DFT results

Within TASK on r2SCAN geometries, InP (F-43m) with Ga on 6.25% of the In sites (1.2×10²¹ cm⁻³) (periodic array of neutral dopants, at the undoped r2SCAN+rVV10 lattice, no spin-orbit coupling) (remark: not checked against measurements) is found to have a host-band free-carrier count per dopant of 0.00.
Within LAK on r2SCAN geometries, AlAs (F-43m) with C on 6.25% of the Al sites (1.4×10²¹ cm⁻³) (periodic array of neutral dopants, at the undoped r2SCAN lattice, no spin-orbit coupling) (remark: not checked against measurements; one dopant per cell can't show mixed charge states) is found to have a host-band free-carrier count per dopant of 0.00.
cerium-doped rutile GeO2 (P42/mnm), 2.08% Ge-site substitution, 7.5×10²⁰ cm⁻³ (periodic charge-neutral dopants, lattice of the undoped crystal from r2SCAN, site point group mmm, no spin-orbit coupling) was studied in TASK on r2SCAN geometries (remark: not checked against measurements; another form is close in energy, and other methods may prefer it), where its host-band free-carrier count per dopant equals 0.00.